Computed values

We ran HSEsol on N3WY (100) in Ama2 (7.5 Å thick film) and found that its ionization energy is 5.16 eV.